First-principles data

Task: estimate the r2SCAN+rVV10 result for an α-In2Se3-type monolayer of In2S2Se (S-In-S-In-Se from the bottom) (the polar form is the one with its fourfold metal below, uniform polarization reversal at fixed lattice, starting with the fourfold metal below and sixfold above, s is the path length over all atoms) (remark: not checked against measurements).
Answer: electrostatic potential difference at s = 2.72 Å (top vacuum minus bottom vacuum) 0.46 V, electrostatic potential difference at s = 3.11 Å (top vacuum minus bottom vacuum) 0.89 V, electrostatic potential difference at s = 3.5 Å (top vacuum minus bottom vacuum) 1.22 V, electrostatic potential difference at s = 3.76 Å (top vacuum minus bottom vacuum) 1.40 V, electrostatic potential difference at s = 4.14 Å (top vacuum minus bottom vacuum) 1.59 V and electrostatic potential difference at s = 4.51 Å (top vacuum minus bottom vacuum) 1.69 V